First-principles data

According to r2SCAN meta-GGA, Sc₅Pd₄Si₆ (Immm, orthorhombic) has a modulus of rigidity of 74.7 GPa, a Young's modulus (Y) of 188 GPa, a Poisson's ratio of 0.26, a mass density of 5.46 g cm⁻³, a bulk modulus of elasticity of 131 GPa and an A_U of 0.09.

At the r²SCAN+rVV10 level, C₂₂H₂₀Ag₂F₆N₄O₆S₂ (P1̄, triclinic) shows a modulus of rigidity of 6.8 GPa, a Young's modulus (Y) of 18.0 GPa, a Poisson's ratio of 0.32, a mass density of 2.20 g cm⁻³, a bulk modulus of elasticity of 15.1 GPa and an A_U of 1.8.

According to r2SCAN meta-GGA, WMoPd4 (P4/mmm) has a modulus of rigidity of 94.1 GPa, a Young's modulus (Y) of 247 GPa, a Poisson's ratio of 0.31, a mass density of 13 g cm⁻³, a bulk modulus of elasticity of 222 GPa and an A_U of 0.80.

According to r²SCAN+rVV10, C₂H₇GdO₈S (P1̄, triclinic) has a modulus of rigidity of 24.8 GPa, a Young's modulus (Y) of 64.5 GPa, a Poisson's ratio of 0.30, a mass density of 3.36 g cm⁻³, a bulk modulus of elasticity of 51.8 GPa and an A_U of 1.2.

At the r2SCAN meta-GGA level, LiCo₂Ge (Fm3̄m, cubic) shows a modulus of rigidity of 105 GPa, a Young's modulus (Y) of 249 GPa, a Poisson's ratio of 0.18, a mass density of 7.61 g cm⁻³, a bulk modulus of elasticity of 131 GPa and an A_U of 0.34.

According to r2SCAN meta-GGA, RbCuNpS₃ (Cmcm, orthorhombic) has a modulus of rigidity of 22.6 GPa, a Young's modulus (Y) of 56.0 GPa, a Poisson's ratio of 0.24, a mass density of 5.33 g cm⁻³, a bulk modulus of elasticity of 32.5 GPa and an A_U of 2.1.

At the r2SCAN meta-GGA level, TiHg (P4/mmm, tetragonal) shows a modulus of rigidity of 52.3 GPa, a Young's modulus (Y) of 136 GPa, a Poisson's ratio of 0.30, a mass density of 11.1 g cm⁻³, a bulk modulus of elasticity of 113 GPa and an A_U of 1.1.

At the r2SCAN meta-GGA level, LaPdIn₂ (Cmcm, orthorhombic) shows a modulus of rigidity of 24.8 GPa, a Young's modulus (Y) of 67.2 GPa, a Poisson's ratio of 0.35, a mass density of 8.27 g cm⁻³, a bulk modulus of elasticity of 75.8 GPa and an A_U of 2.0.

At the r2SCAN meta-GGA level, Cu5Au (P-62m) shows a modulus of rigidity of 43.0 GPa, a Young's modulus (Y) of 118 GPa, a Poisson's ratio of 0.38, a mass density of 11.3 g cm⁻³, a bulk modulus of elasticity of 159 GPa and an A_U of 0.33.

According to r2SCAN meta-GGA, Y₅Mg₁₃Cu₅ (Cmcm, orthorhombic) has a modulus of rigidity of 24.5 GPa, a Young's modulus (Y) of 63.6 GPa, a Poisson's ratio of 0.30, a mass density of 3.57 g cm⁻³, a bulk modulus of elasticity of 52.3 GPa and an A_U of 4.4.

According to r2SCAN meta-GGA, Ca2MgAu6 (P-3m1) has a modulus of rigidity of 11.7 GPa, a Young's modulus (Y) of 33.6 GPa, a Poisson's ratio of 0.43, a mass density of 11.5 g cm⁻³, a bulk modulus of elasticity of 83.3 GPa and an A_U of 0.55.

According to r²SCAN+rVV10, CaCl2 (Pbcn) has a modulus of rigidity of 11.8 GPa, a Young's modulus (Y) of 31.7 GPa, a Poisson's ratio of 0.34, a mass density of 2.26 g cm⁻³, a bulk modulus of elasticity of 33.6 GPa and an A_U of 0.73. When CaCl2 (hydrophilite, Pnnm) is measured, the density is 2.15 g/cm³.

According to r2SCAN meta-GGA, La₄Co (I4₁/amd, tetragonal) has a modulus of rigidity of 13.5 GPa, a Young's modulus (Y) of 35.1 GPa, a Poisson's ratio of 0.30, a mass density of 6.20 g cm⁻³, a bulk modulus of elasticity of 29.5 GPa and an A_U of 0.10.

At the r2SCAN meta-GGA level, antiperovskite Tb₃AlC shows a modulus of rigidity of 65.3 GPa, a Young's modulus (Y) of 154 GPa, a Poisson's ratio of 0.18, a mass density of 7.26 g cm⁻³, a bulk modulus of elasticity of 81.3 GPa and an A_U of 0.03.

According to r2SCAN meta-GGA, Sc2CuGa (P4/mmm) has a modulus of rigidity of 50.5 GPa, a Young's modulus (Y) of 128 GPa, a Poisson's ratio of 0.27, a mass density of 5.19 g cm⁻³, a bulk modulus of elasticity of 91.1 GPa and an A_U of 0.63.

At the r2SCAN meta-GGA level, La6AgIn (I4/mmm) shows a modulus of rigidity of 17.1 GPa, a Young's modulus (Y) of 44.6 GPa, a Poisson's ratio of 0.30, a mass density of 6.71 g cm⁻³, a bulk modulus of elasticity of 37.2 GPa and an A_U of 0.45.